DFT results

Within DFT-r2SCAN, an O atom (bonded to 1 In and 3 Zn; 3.80 Å from the defect) at an O vacancy holding one H (charge +1; as H on metal; the missing O was bonded to 3 In and 1 Zn; nearest metals In at 2.0 Å, In at 2.3 Å, Zn at 2.6 Å, In at 2.7 Å and In at 3.6 Å) in In-Zn-O in the amorphous phase (In:Zn at. ratio 1:3) (remark: such values missed their lab check; a learned potential made the glass) is found to have a nuclear quadrupole coupling constant C_Q of ¹⁷O of 3.62 MHz and an asymmetry parameter of the nuclear quadrupole interaction of 0.88.
Within r2SCAN with semicore states, an O atom (bonded to 1 In and 2 Ga at 1.81 to 2.13 Å) in amorphous In-Ga oxide (In:Ga = 1:5) (defect-free, quenched sample 4) (remark: such values missed their lab check; a learned potential made the glass) is found to have a nuclear quadrupole coupling constant C_Q of ¹⁷O of 4.75 MHz.
Within optB88-vdW//rev-vdW-DF2, the reaction Al(CH3)* → Al* + CH3* on Al/Cu-terminated θ-CuAl2(101) (remark: the same calculation in rev-vdW-DF2 missed its lab check) is found to have an E<sub>a</sub> from the adsorbed reactant of 0.76 eV.
A Zn atom (neighbours O at 1.88, 1.93, 2.04 and 2.09 Å; nearest metal Zn at 2.81 Å) in In-Zn-O in the amorphous phase (In:Zn at. ratio 1:5) (defect-free, melt-quenched sample 5) was studied in DFT-r2SCAN (remark: not checked against measurements; a learned potential made the glass), where its Zn 1s binding energy shift in the initial-state approximation, relative to the Zn mean in the pristine film equals 0.29 eV.
Within HSE06 on r2SCAN geometries, an O atom (bonded to 2 Ga and 1 Zn; 3.54 Å from the defect) at interstitial H (charge -1; as a hydroxyl; nearest metals Ga at 2.3 Å, Ga at 2.4 Å, Ga at 2.6 Å, Zn at 2.7 Å and Ga at 3.1 Å) in Ga-Zn-O in the amorphous phase (Ga:Zn at. ratio 5:1) (remark: such values missed their lab check; a learned potential made the glass; metals trap two of the electrons) is found to have a nuclear quadrupole coupling constant C_Q of ¹⁷O of 4.82 MHz.
Within DFT-r2SCAN, a Ga atom (bonded to 4 O; to 5 O without the defect; 2.44 Å from the defect) at an O vacancy (charge 0; the missing O was bonded to 1 In and 2 Ga; nearest metals In at 1.5 Å, Ga at 1.6 Å, Ga at 2.4 Å, Zn at 2.7 Å and In at 3.4 Å) in amorphous 3:1:1 indium-gallium-zinc oxide (remark: not checked against measurements; a learned potential made the glass; with the core hole its sign may differ) is found to have a Ga 1s binding energy shift in the initial-state approximation, relative to the Ga mean in the pristine film of 0.02 eV and an initial-state Ga 1s core-level shift (CLS) from the same atom's binding energy in the pristine structure of 0.20 eV.
Within RPBE on rescaled r2SCAN geometries, Br diffusing interstitially in palladium (Pd) (space group Fm-3m) (remark: not checked against measurements; run without spin, though r2SCAN would give the crystal moments; the small cell strains the interstitial, raising its energy; the small cell strains the saddle, raising its energy; the barrier differs much at the rougher settings that chose the path) is found to have a migration energy for three-dimensional diffusion excluding zero-point energy of 0.38 eV and an E<sub>m</sub> for 3D diffusion (incl. r2SCAN ZPE) of 0.37 eV.
A C atom (bonded to H, N and 2 C; one of 2 alike) of intact adsorbed SiH3(NiPr2) on clean (100) surface of silicon with p(2×2) ordering of buckled dimers (adsorbate coverage of 0.85 per nm²) was studied in r2SCAN ΔSCF on r2SCAN+rVV10 geometries (remark: not checked against measurements; at best metastable, as a reacted form is lower), where its core-level C 1s binding-energy shift (relative to C bonded to H, N and 2 C in gaseous SiH3(NiPr2)) equals -0.20 eV.
A Ga atom (bonded to 4 O; 3.70 Å from the defect) at an O vacancy holding one H (charge -1; as H on metal; the missing O was bonded to 1 In, 1 Ga and 1 Zn; nearest metals In at 1.6 Å, Zn at 1.9 Å, Ga at 2.1 Å, Ga at 3.1 Å and Ga at 3.3 Å) in amorphous 1:2:1 indium-gallium-zinc oxide was studied in HSE06 on r2SCAN geometries (remark: such values missed their lab check; a learned potential made the glass; it may ionize in a larger cell; metals trap two of the electrons, and in HSE06 such forms are almost never as stable as charge +1; includes a lasting rearrangement of the glass), where its ⁷¹Ga quadrupole coupling constant (C_Q) equals 15.8 MHz.
C interstitial defect in the vicinity of the nitrided SiO<sub>2</sub>/4H-SiC{0001} polar-face interface (5.6 Å into the amorphous SiO2 from interface 1, the Si face, (0001), of 4H-SiC against nitrided SiO2, bonded to 1 O + 1 Si at charge +2, bonded to 1 O + 2 Si at charge -1) was studied in HISS (remark: one site in one model; shallow levels aren't counted; includes a wider rearrangement of the stack), where its equilibrium defect charge at E<sub>F</sub> − E<sub>V</sub> = 0, referenced to the 4H-SiC valence band equals 1 e and its most stable charge state when E<sub>F</sub> lies at the CBM of 4H-SiC equals -1 e.
Within harmonic transition-state theory on r2SCAN+rVV10//rev-vdW-DF2, the decomposition of adsorbed MoO<sub>2</sub>Br<sub>2</sub> to adsorbed MoO<sub>2</sub>Br and adsorbed Br on silicon-terminated tetragonal MoSi<sub>2</sub>(112) with 6.5 preadsorbed bromine atoms per square nanometer (simulation cell of 1.24 nm² in the surface plane) (remark: the same calculation in rev-vdW-DF2 missed its lab check on clean surfaces' barriers; the layer has a lower arrangement that the search missed; the surface itself rearranges; no saddle, and the path may rise further; may be too fast, as any rise to the separated fragments isn't counted) is found to have a log10 of the reactive sticking probability at 300 °C, assuming no blocking by the layer of 0.0.
Within r2SCAN+rVV10, the V/o-HfO<sub>2</sub>/V stack in short circuit ((001)-oriented Pca2_1 film, (110)-oriented metal) (body-centred cubic V strained onto a film of 8 cation planes, atomically abrupt contacts, single-domain state, zero of polarisation at cubic fluorite) (remark: this method missed its lab check; includes any change in the interface's bonding) is found to have a ΔΦ<sub>B</sub> for electrons (P away from electrode − P toward electrode) of 0.31 eV and a λ<sub>eff</sub> of the electrode/film interface of 0.027 Å.
Within LC-ωPBE-D3(BJ)/SMD//B3LYP-D4 with no outer waters, the aqueous conversion of [Zn(H2PO4)3(H2O)3]⁻ (octahedral, singlet, ligand bound by 2 phosphoryl O and 1 phosphoryl OH, protonated at coordinated phosphoryl O and phosphoryl O ×5) to [Zn(H2PO4)3(H2O)]⁻ (tetrahedral, singlet, ligand bound by 3 phosphoryl O, protonated at phosphoryl O ×6) (balanced by liquid water; ligand, in any protonation state: phosphate) (remark: not checked against measurements) is found to have a standard Gibbs energy difference (products − reactants) at 25 °C of -23.3 kJ/mol.
The reaction In(CH3)3(g) → In(CH3)2* + CH3* (dissociative adsorption; In(CH3)2 goes to the N atom and CH3 to the In atom) at two bonded surface atoms (bare In and bare N) on bare InN(11-20) (1.40 nm² slab cell) was studied in r2SCAN+rVV10, where its change in zero-point energy from the separated reactants to the product equals 0.05 eV.
Within transition-state theory on r2SCAN+rVV10, one Ne atom in InGaZnO<sub>4</sub> glass (remark: not checked against measurements; a learned potential made the glass; uncertain by an order of magnitude or more; a real film may be far more permeable; in some cells a lower path may be missing, or the top is approximate, as no saddle converged) is found to have a median log10 gas permeability over 5 cells (mol·m⁻¹·s⁻¹·Pa⁻¹, dilute limit, 25 °C) of -54.9, a median log10 gas permeability over 5 cells (mol·m⁻¹·s⁻¹·Pa⁻¹, dilute limit, 200 °C) of -39.8 and a median log10 gas permeability over 5 cells (mol·m⁻¹·s⁻¹·Pa⁻¹, dilute limit, 400 °C) of -32.2.
model 2 of the a-HfO<sub>2</sub>/a-SiO<sub>2</sub> interface with a nearby oxygen vacancy (1.8 Å into the amorphous HfO2 from interface 1, total charge 0, reaction: among the atoms of the O vacancy + H2, a step that breaks Hf-O, Hf-O, Hf-H, Hf-H, Hf-O and Hf-O and forms Hf-H, Hf-H, Hf-O and Hf-H) was studied in HISS (remark: one path at one site in one model; not checked against measurements), where its reaction energy equals -0.80 eV.
An ordered monolayer of the thiol C12H26S (R-SH → RS* + ½ H2, R = dodecyl) on adsorbate-free NiAl(110) (packing density 3.46 molecules/nm², 2 per supercell) was studied in BEEF-vdW on rev-vdW-DF2 geometries (remark: this kind of calculation missed its lab check; such changes were mostly too negative), where its overlayer-induced change in work function ΔW equals -0.99 eV.
silicon atom replacing sulfur in a free-standing 1T-ZrS<sub>2</sub> monolayer was studied in DFT-HSE06 (remark: a charge is only barely stable; such values missed their lab check), where its transition level ε(0/-2) measured from the VBM equals 1.95 eV, its transition level ε(0/-2) measured down from the CBM equals 0.11 eV and its ε(0/-2) − E<sub>vac</sub> equals -5.16 eV.
Ru (space group Fm-3m) (under a constant hydrostatic pressure of 8 GPa, in tension along [100], other stresses relaxed, stress and strain counted from the hydrostatic state) was studied in DFT-r2SCAN (remark: past the first instability in r2SCAN), where its interatomic distance for the most elongated Ru–Ru neighbor pair under 10% tensile strain equals 2.758 Å, its interatomic distance for the most elongated Ru–Ru neighbor pair under 12.5% tensile strain equals 2.787 Å, its interatomic distance for the most elongated Ru–Ru neighbor pair under 15% tensile strain equals 2.818 Å, its interatomic distance for the most elongated Ru–Ru neighbor pair under 17.5% tensile strain equals 2.848 Å, its interatomic distance for the most elongated Ru–Ru neighbor pair under 20% tensile strain equals 2.879 Å and its interatomic distance for the most elongated Ru–Ru neighbor pair under 22.5% tensile strain equals 2.910 Å.
Within LAK on r2SCAN geometries, Si (Fd-3m) with Be on 1.56% of the Si sites (7.7×10²⁰ cm⁻³) (periodic array of neutral dopants, at the undoped r2SCAN lattice, no spin-orbit coupling) (remark: the same calculation in HSE06 missed its lab check) is found to have a calculated Δ(E<sub>C</sub> − E<sub>V</sub>) on doping for the host-like band edges of -0.124 eV.
Within DD-PBE0 on HSE06 geometries, a Ga–N defect pair (GaIn–NO) in bixbyite indium oxide (charge +2, spin 1/2, on the In site with 6 O at a mean 2.19 Å, about C1 symmetry, nucleus: In with 6 O at 2.13 to 2.34 Å, 3.32 Å from the atom with the most spin) (remark: the isotropic part lacks core polarization) is found to have a ¹¹⁵In isotropic hyperfine constant of 78.4 MHz and an anisotropic ¹¹⁵In hyperfine interaction constant b (A∥ = a + 2b) of 7.81 MHz.
Within r2SCAN+rVV10 + harmonic transition-state theory on rescaled rev-vdW-DF2 geometries and vibrations, inward transport of boron atoms at the (100)-oriented molybdenum surface (θ_B = 1.3 atoms/nm², lowest surface minimum → lowest subsurface minimum ≤ 2.15 Å deep) (remark: not checked against measurements; the saddle leads to a state with a displaced host atom) is found to have a base-10 logarithm of the rate constant in s⁻¹ at 200 °C of -10.6, a base-10 logarithm of the rate constant in s⁻¹ at 300 °C of -6.4 and a base-10 logarithm of the rate constant in s⁻¹ at 400 °C of -3.5.
SiH<sub>2</sub>CH<sub>3</sub> adsorbed on a silicon-terminated NbSi<sub>2</sub>(10-12) slab precovered with 16.9 niobium atoms per nm² (simulation cell of 1.53 nm² in the surface plane) was studied in rev-vdW-DF2 (remark: the surface itself rearranges; the layer rearranges into a lower form than its reference; an adsorbed state may be short-lived; the layer is metastable), where its net charge of the adsorbed species by Bader analysis equals -0.90 e, its change in work function due to adsorption equals -0.11 eV and its highest unscaled harmonic adsorbate frequency ω<sub>max</sub> equals 3021 1/cm.
An In atom (bonded to 5 O; to 6 O without the defect; 2.58 Å from the defect) at an O vacancy (charge 0; the missing O was bonded to 2 In and 2 Ga; nearest metals In at 1.8 Å, Ga at 2.1 Å, Ga at 2.1 Å, In at 2.6 Å and Ga at 3.3 Å) in In-Ga-O in the amorphous phase (In:Ga at. ratio 1:2) was studied in HSE06 on r2SCAN geometries (remark: such values missed their lab check, which had only other elements; a learned potential made the glass), where its ¹¹⁵In nuclear quadrupole coupling constant (C_Q) equals 345 MHz.